First-principles data

crystal, symmetry, system, method, remark, relative energy vs. the P213 polymorph [meV atom⁻¹]
CoSi, P63/mmc, -, GFN1-xTB (tight binding), -, -4.14
stishovite (SiO2), P42/mnm, -, LAK, doubtful: it includes the strain energy of another functional's geometry, 205.3
RuSi, P6₃/mmc, wurtzite-type initial configuration, SCAN, -, 691.5